Simulation summary

(110)-oriented Li2PtSb surface in #216, 4.5 Å thick by DFT (PBE) => workfunction 3.71 eV
(010)-oriented ordered Ta0.5Nb0.5As0.5P0.5 surface in #44, 3.4 Å thick by DFT (PBE) (remark: doubtful) => workfunction 4.97 eV
epsilon-FeSi in P213, (001) surface, 8.8 Å film by LAK (remark: doubtful) => workfunction 4.58 eV
(010)-oriented ordered Zr0.5Ti0.5N surface in #59, 8.8 Å thick by DFT (PBEsol) => workfunction 2.49 eV
(110)-oriented ordered W0.5Mo0.5N surface in #25, 7.0 Å thick by DFT-LDA => workfunction 3.82 eV
PdSe5Ta2, isolated sheet by DFT (PBE) => workfunction 4.98 eV
ZrTi4N5 in C2/m, (100) surface, 13.1 Å film by r2SCAN meta-GGA => workfunction 3.82 eV
(11-20)-oriented AsCV2 MAX phase surface, 4.6 Å thick by r2SCAN meta-GGA => workfunction 4.41 eV